DFT results

crystal	symmetry	case	functional	result
ZrCrN2	P4/mmm	-	SevenNet-l3i5 (machine-learned potential)	bulk modulus K 227 GPa
SrSb2Ta2O9	I4/mmm	under 4 GPa pressure	SevenNet-0 (machine-learned potential)	mean atomic volume 12.8 Å³/atom
Hf2TiNbN4	Pmn21	+2% (001) biaxial strain	rSCAN	theoretical VBM–CBM gap 0.00 eV
MnPtAlSn	F-43m	-	GGA-PBE	mass density 9.436 g/cc; mean nearest-neighbour (NN) spacing 2.828 angstrom; a 6.531 angstrom; Pt-site bond length averaged over the 8 nearest neighbours 2.828 angstrom
Li2TaNbO6	R-3	-2.4% (0001) biaxial strain	GGA-PBEsol	theoretical lowest direct band-gap energy E_dir 3.083 eV
CrTaC2	P4/mmm	-	r²SCAN+rVV10	mean atomic volume 10.3 Å³/atom
SiNb3C2N2	P-6m2	-	GGA-PBE	density of states within about 0.2 eV of the Fermi energy 0.336 states/eV per atom
Zr2GeO6	P-3m1	-	r²SCAN	E_form -2.78 eV/atom